Calculated properties

At the LAK on r2SCAN geometries level, an O atom (bonded to 2 In and 1 Ga; 2.32 Å from the defect) at an O vacancy (charge +2; the missing O was bonded to 1 In, 2 Ga and 1 Zn; nearest metals Zn at 2.0 Å, In at 2.1 Å, Ga at 2.2 Å, Ga at 2.3 Å and In at 3.7 Å) in amorphous In-Ga-Zn-O (In:Ga:Zn = 3:1:2) (remark: such values missed their lab check; a learned potential made the glass; includes a lasting rearrangement of the glass) shows a nuclear quadrupole coupling constant C_Q of ¹⁷O of -3.97 MHz.
According to r2SCAN, interstitial-site C at the 70° asymmetric boundary joining (10 -6 -4 1) and (8 -6 -2 -9) grain surfaces in Ru (hcp) (number 29 of 94 candidate sites, most stable first, ranked by a machine-learned force field, solute areal density 0.99 nm⁻²) (remark: not checked against measurements) has an E_seg relative to the most stable site in bulk Ru (negative if bound) of -0.99 eV.
At the PBEsol level, LuPtSn (P-62m, no. 189) (at the r2SCAN equilibrium geometry) shows a ρλ along the a axis at constant λ of 42.8 ×10⁻¹⁶ Ω m², a ρλ along the c axis at constant λ of 14.1 ×10⁻¹⁶ Ω m² and a ρ·λ (constant-MFP model, with ρ taken as 3/Tr σ) of 25.5 ×10⁻¹⁶ Ω m².
At the r2SCAN+rVV10 level, B1-phase Al0.67Sc0.33N with B occupying 4.17% of cation sites (fully relaxed, single Al30Sc16B2N48 SQS) shows an average Bader charge per Al atom of 2.52 e, an average Bader charge per Sc atom of 1.89 e, an average Bader charge per B atom of 2.24 e and an average Bader charge per N atom of -2.30 e.
At the r2SCAN+rVV10 level, isolated Y atom on defective free-standing ML 1H-MoSe2 (one V_Se, upper Se sublayer) (adsorption site on approach from below) (remark: this method missed its lab check) shows a z coordinate relative to the sheet's mid-plane of -3.36 angstrom.
At the RPBE level, Ir self-diffusion along the Σ5 (001) twist grain boundary in fcc Ir (remark: the same calculation in r2SCAN missed its lab check; may depend on the cell's width) shows a migration energy of the Ir self-interstitial atom (SIA) in the [310] direction of 0.78 eV and a migration energy of the Ir self-interstitial atom (SIA) in the [-130] direction of 0.78 eV.
According to r2SCAN+rVV10//rev-vdW-DF2, HCO adsorbed on Hf/N-terminated HfN(100) (remark: the same calculation in rev-vdW-DF2 missed its lab check; the program warned about an electronic state) has a formation energy (gas-phase references: CH4, H2O, H2) of 0.88 eV.
According to r2SCAN-D4/SMD//B3LYP-D4, peracetic acid-mediated oxidation of the Ge–H bond of Ge(SiH3)F2-H (a molecular model of SiGe) in water (3 additional explicit water molecules, 1 M etchant, stepwise oxidation, alternative to the lowest pathway found) (remark: this method missed its lab check; rough, as a constrained structure stands in for a saddle; ωB97M-V's barriers for Ge and SiGe are far above those from measured etch rates) has a Gibbs free energy barrier at 25 °C (largest rise from the reactants or any preceding minimum) of 60.0 kJ/mol.
According to optB88-vdW//rev-vdW-DF2, NH3 adsorbed on Si-terminated C49-TiSi2(021) (axes a < c < b) (remark: the same calculation in rev-vdW-DF2 missed its lab check) has a ΔE_ads (negative for stable adsorption) of -0.75 eV.
According to LDA, HfO2 in the tetragonal P42/nmc phase with 12.5% indium and 12.5% niobium substitution on the cation sublattice (fully relaxed, single Hf24In4Nb4O64 SQS) (remark: the same calculation in r2SCAN+rVV10 missed its lab check; the tetragonal cell is distorted, and is tetragonal only on average) has an average clamped static dielectric constant of 46.0, a minimum principal value of the static relative permittivity tensor at fixed strain of 19.5, an intermediate principal static dielectric constant at constant strain of 49.1 and a maximum principal static dielectric constant, strain-clamped of 69.5.
At the PBE0-D3(BJ)//ωB97X-D3(BJ) level, the gas-phase electron–NbO(OH)2 collision process yielding the Nb(OH)2⁺ fragment ion, a neutral O atom and 2 free electrons (remark: not checked against measurements) shows a 0 K thermochemical threshold energy of 14.17 eV.
According to ωB97M(2)//PBE0-D3(BJ), the gas-phase reaction ZrMe4 + H2S → ZrMe3(SH) + CH4 (remark: not checked against measurements; the barrier from the reactants' complex may be much higher) has an enthalpy of activation at 298 K (one step, relative to separated reactants) of 22.4 kJ/mol.
At the r2SCAN level, incorporated water (one molecule, as H2O or two hydroxyls) in amorphous In-Ga-Zn-O with [In]:[Ga]:[Zn] = 4:1:1 (charge 0, as two hydroxyls, with O bonded to Ga at 1.86 Å, In at 2.19 Å, and O bonded to Zn at 2.10 Å, In at 2.25 Å, In at 2.27 Å) (remark: a learned potential made the glass) shows a highest harmonic wavenumber of the defect with the host atoms frozen of 3390 1/cm and a mean Bader atomic charge QB of the specified O atoms of -1.29 e.
According to r2SCAN+rVV10, one H2 molecule in amorphous SiBCN with 8% H (modelled as Si28B24N54C8H10) (at one cell's bottleneck, in a ring of 4 Si, 5 B and 9 N atoms, centred 1.78 Å from the nearest atom of the undisturbed glass, closest contact H to H 1.84 Å, at the transition state) (remark: the glass is a bond-switching model; for the intact gas, which may also react with the glass) has a largest harmonic wavenumber of the guest species with the host immobilized of 4360 1/cm, an ω_harm of the guest (2nd highest mode, fixed host) of 560 1/cm, a guest harm. vib. freq. (3rd highest, glass fixed) of 460 1/cm, a 4th highest harmonic vibrational wavenumber of the guest in the rigid glass of 330 1/cm and a 5th highest harmonic vibrational wavenumber of the guest in the rigid glass of 170 1/cm.
According to ωB97X-D3(BJ), gaseous GaMe2(iBu) (name: isobutyldimethylgallium) has a q_Hirshfeld(Ga) of 0.50 e, a net charge on each methyl ligand from Hirshfeld population analysis of -0.18 e and a Hirshfeld charge on the isobutyl ligand of -0.15 e.
According to BEEF-vdW on rev-vdW-DF2 geometries, an ordered monolayer of the sulfonic acid C12H26O3S (R-SO3H → RSO3* + H*, R = dodecyl, H* on a surface anion) on clean (101) facet of anatase-phase TiO2 (remark: not checked against measurements; a small difference, which magnifies errors) has a ΔE per added molecule (2.58 → 3.45 molecules/nm², ΔE < 0 favorable) of -1.8 eV and a ΔE per added molecule (3.45 → 5.17 molecules/nm², ΔE < 0 favorable) of -0.8 eV.
According to B2GP-PLYP-D3(BJ)//ωB97X-D3(BJ), the fragmentation of an isolated B(NCO)3 molecule into B(NCO)2⁻ and NCO upon electron attachment (remark: not checked against measurements) has a 0 K thermochemical threshold energy of 4.57 eV.
At the transition-state theory on rev-vdW-DF2//r2SCAN+rVV10 level, bis(dimethylamino)dimethylsilane adsorbed on β-Si3N4(0001) with 6.0 OH and 6.0 NH per nm² (1.50 nm² cell, gas at 10 Pa) (remark: not checked against measurements; the slab has a lower form) shows a log10(θ) at adsorption-desorption equilibrium for the intact molecule, 250 °C, reactions ignored of -5.9.
At the ωB97X-D3(BJ) level, gaseous InF3(SMe2)⁻ (doublet, anion of: (dimethyl sulfide)trifluoroindium) shows a ZPE of 2.234 eV.
According to ωB97M-V//ωB97X-D3(BJ), the gas-phase reaction Hf(CH3CH2NCH3)4 + SiH3OH → Hf(CH3CH2NCH3)3(OSiH3) + CH3CH2NHCH3 (second reactant: a molecular model of a lone silanol, in its smallest model; surface modeled: silica) (remark: not checked against measurements) has a ΔH_rxn at 298 K of -103.1 kJ/mol, a reaction Gibbs energy ΔrG at 100 °C and 1 bar of -106.5 kJ/mol, a reaction Gibbs energy ΔrG at 200 °C and 1 bar of -107.1 kJ/mol, a reaction Gibbs energy ΔrG at 300 °C and 1 bar of -107.4 kJ/mol and a reaction Gibbs energy ΔrG at 400 °C and 1 bar of -107.6 kJ/mol.
At the r2SCAN level, interstitial Zn in borosilicate glass at 4 B : 15 Si (EF at midgap) (remark: not checked against measurements; the glass is a bond-switching model; no lower charge was tried) shows a ground-state charge state of 0.00 e.
At the r2SCAN level, calcium interstitial in amorphous Al2O3 (EF at midgap) (remark: not checked against measurements; a learned potential made the glass) shows a ground-state charge state of 2 e.
At the r2SCAN+rVV10 level, (2,4-dimethylpentadienyl)(ethylcyclopentadienyl)ruthenium adsorbed on bare β-Mo2N(001) (molecularly adsorbed at 0.69 per nm²) (remark: this method missed its lab check; partly dissociated, with a bond stretched by over 18%; the surface is metastable, as it has a lower form) shows a binding energy to the surface (negative if bound) of -3.08 eV.
At the r2SCAN+rVV10 level, one HF molecule in densified a-SiO2 (at the saddle point of the hop through one cell's limiting aperture, a ring window of 6 Si and 6 O atoms, centered 1.8 Å from the closest atom of the undeformed glass, nearest contact H–O 1.38 Å) (remark: the glass is a bond-switching model) shows a QTAIM charge of the molecule of -0.07 e, an internuclear distance of the molecule's bond of 0.976 angstrom, a maximum displacement d_max of any glass atom of 0.53 angstrom and a deformation energy of the glass of 0.74 eV.